According to AM05, Ca2Au4GaGe3 in P-4m2 (at 8 GPa) (remark: doubtful: the average over energy may be far from the value at the Fermi level itself, and can even change the other way) has a density of states N(E) averaged over approximately E_F ± 0.2 eV of 0.353 states/eV per atom.
At the LAK level, W2NiCoP4 in P-3m1 (at 3 GPa) shows a density of states N(E) averaged over approximately E_F ± 0.2 eV of 0.297 states/eV per atom.
At the DFT-r2SCAN level, CdCu7 in Fm-3m (at 5 GPa) shows a density of states N(E) averaged over approximately E_F ± 0.2 eV of 0.293 states/eV per atom.
According to DFT-r2SCAN, Y2Pt3PdAl2 in P3m1 (-0.5% uniaxial strain along [0001]) has a density of states N(E) averaged over approximately E_F ± 0.2 eV of 0.508 states/eV per atom, a strain-induced change in total energy of 0.204 meV/atom and a tension-positive uniaxial stress of -0.614 GPa.
According to vdW-DF, Y5As4Te in Immm has a density of states N(E) averaged over approximately E_F ± 0.2 eV of 0.194 states/eV per atom.
According to r²SCAN+SOC, Ir2FeMo in P4/mmm has a density of states N(E) averaged over approximately E_F ± 0.2 eV of 0.656 states/eV per atom and a ⟨v_F⟩ of 4.103 10⁵ m/s.
At the vdW-DF-cx level, LaLi3Al2 in P6/mmm shows a density of states N(E) averaged over approximately E_F ± 0.2 eV of 0.730 states/eV per atom.
At the DFT-PBEsol level, NiAs-type ScTe in P63/mmc (-1.6% uniaxial strain along [11-20]) shows a density of states N(E) averaged over approximately E_F ± 0.2 eV of 0.810 states/eV per atom, a ⟨v_F⟩ of 3.150 10⁵ m/s, a strain-induced change in total energy of 1.601 meV/atom and a tension-positive uniaxial stress of -1.140 GPa.
According to DFT-PBEsol, Ru5Ir in Cmmm ((001) biaxial strain, ε = -3%) has a density of states N(E) averaged over approximately E_F ± 0.2 eV of 0.936 states/eV per atom, a strain-induced change in total energy of 49.45 meV/atom and a mean in-plane normal stress in the tension-positive convention of -20.02 GPa.
At the r²SCAN+rVV10 level, Pd5ZnBi in P4/mmm (+3% biaxial strain in the (001) plane) (remark: doubtful) shows a density of states N(E) averaged over approximately E_F ± 0.2 eV of 0.547 states/eV per atom.
At the WC level, CoRu7 in Fm-3m shows a density of states N(E) averaged over approximately E_F ± 0.2 eV of 1.071 states/eV per atom.
At the AM05 level, MnV5Si2 in P-4m2 (uniaxial strain ∥ [001]: +0.75%) shows a density of states N(E) averaged over approximately E_F ± 0.2 eV of 0.715 states/eV per atom.